Task: estimate the RPBE result for the Dy3 Ru4 U2(310) surface (C2/m).
Answer: H adsorption energy (RPBE) -0.69 eV, ΔE_CO* (RPBE) -1.594 eV and RPBE adsorption energy difference ΔE_H − ΔE_CO 0.91 eV

Q: What does r2SCAN give for the N4 Sc4 Ti1(310) surface (I4/m)?
A: The surface energy σ is 1.46 J m⁻².

Task: estimate the r2SCAN+rVV10 result for the antiperovskite La3InN(110) surface.
Answer: electron work function 2.35 eV

Task: estimate the r2SCAN+rVV10 result for H2 Mg1 O8 Se2 (P21/c).
Answer: bulk modulus K 37 GPa

Task: estimate the r2SCAN result for Hf2 N4 Zr1 (Pnma).
Answer: volume 11.6 Å³/atom

Q: What does r2SCAN give for Ga1 Y1 Zn3 (I4mm)?
A: The rigidity modulus is 49 GPa and the Young modulus is 124 GPa.

Q: What does DD-RSH-CAM with spin-orbit coupling give for Ag1 Te2 Y1 (P-421m)?
A: The calculated bandgap energy is 1.46 eV.

Task: estimate the r2SCAN+rVV10 result for the Hf1 N4 Zr4(310) surface (I4/m).
Answer: surface energy σ 1.95 J m⁻²

Task: estimate the r2SCAN result for the O1 Sc4(001) surface (P2/m).
Answer: electron work function 3.63 eV

Q: What does a fit to the RPA's screening (on r2SCAN's bands) give for Mg6 O8 Ti1 (Fm-3m)?
A: The range-separation parameter μ is 1.44 Å⁻¹.

Q: What does the study of doping limits (r2SCAN, against HSE06's band edges) give for Cu1 In1 Mg2 Se4 (Cm)?
A: The n-type Fermi-level pinning position below the conduction band edge is -0.21 eV, the p-type doping limit above the VBM is 0.35 eV and the minimum of the electron and hole doping limits is -0.21 eV.

Task: estimate the r2SCAN result for Cu2 Ge1 S2 Te2 Zn1 (P1).
Answer: volume 22.5 Å³/atom

Q: What does r2SCAN give for Ni1 Rh8 (I4/mmm)?
A: The crystal elongation from the Wulff construction is 1, the equilibrium morphology flatness is 1.01, the mean surface energy of the equilibrium morphology is 2.29 J m⁻², the ΔEf (5 nm particle) is 0.279 eV/atom and the ECS sphericity is 0.94.

Task: estimate the r2SCAN result for Ag1 Ba2 O3 (Cmcm).
Answer: volume 18.2 Å³/atom

Task: estimate the r2SCAN result for As1 Cr7 Cs24 O28 (P1) (remark: the magnetic order is undecided).
Answer: total magnetic moment per atom 0.05 μ_B/atom

Q: What does DD-r2SCANH with spin-orbit coupling give for Ba1 Ca3 O8 Pb2 (Pm)?
A: The calculated bandgap energy is 3.47 eV.